[DFT (PBE)] K2HgPt2Te4 [C2/m]: net magnetic moment μ = 0.00 μ_B/atom
[r2SCAN meta-GGA] MgNi6 [R-3, no. 148]: V/N = 11.3 A^3/atom